First-principles data

Q: What does MACE-MPA-0 (machine-learned potential) give for In5GaPAs5 in P3m1?
A: The volume is 28.3 Å³ per atom.

Q: What does Stillinger-Weber (force field) give for ordered ZnS0.5Se0.5 in R3m?
A: The energy relative to the P3m1 structure is 0.00 meV/atom.

Task: estimate the GGA-PBE result for Li3Ge in Fm-3m.
Answer: lowest optical phonon at the zone centre (negative if imaginary) 214.4 cm⁻¹

Q: What does HSE06@PBE give for Lu2CdSe4 in Fd-3m?
A: The calculated band gap is 1.48 eV.

Q: What does MS2 give for WZrS3Se in P3m1 (under 4 GPa)?
A: The calculated band gap is 0.00 eV.

Task: estimate the PBE+D3(BJ) result for SbGaSe2Te in Pm ([100] axis strained uniaxially by +4.5%).
Answer: longest distance from Ga to its first shell of neighbours 3.419 Å and mean transverse strain -1.197 %

Q: What does HSE give for ordered Mg0.5Zn0.5Si0.5Ge0.5O3 in R3 ((0001) in-plane biaxial strain of +3%)?
A: The calculated band gap is 4.64 eV.

Q: What does LDA+U give for ZnCl2 in R-3m (remark: doubtful)?
A: The hole mass (harmonic mean over directions) is 1.512 m_e.

Task: estimate the GGA-PBEsol result for Sc2GaN3 in P-3m1 ((0001) plane strained biaxially by +1%, remaining dimensions unchanged).
Answer: static permittivity 50.3

Task: estimate the r²SCAN result for FeAlNAs in P3m1 (remark: not the ground state).
Answer: net moment 1.08 μB per atom

Q: What does GGA-PBEsol give for Ga2AlN3 in P3m1?
A: The hole mass (harmonic mean over directions) is 0.600 m_e.

Task: estimate the PET-OMat-S (machine-learned potential) result for ordered Zn0.5Hg0.5Se0.5Te0.5 in Pmm2.
Answer: shear modulus (Hill average) 17.75 GPa, Young's modulus (Hill average) 46.72 GPa, Poisson's ratio (Hill average) 0.316, longitudinal speed of sound in a polycrystal 3.176 km/s, transverse speed of sound in a polycrystal 1.648 km/s and elastic Debye temperature 176.7 K